compound, case, method, remark, net per-cycle Sc growth at 100 °C [atoms/nm²]
"thermal ALD of ScSi on Sc/Si-terminated ScSi(010) (axes c < a < b) from ScCp2Cl, then SiH2I2", "doses: 10 Pa for 2 s then 100 Pa for 10 s, with 5 s purges", a mean-field microkinetic model on r²SCAN+rVV10//rev-vdW-DF2 (worse than guessing on published processes), "this model missed its lab check; the model has no silicide that is richer in Si; the model has no sink for the precursor's carbon, so any that stays limits growth; some by-products' volatility is assumed; no growth of ScSi; that may be false, as this functional puts deposition too far uphill", 0.00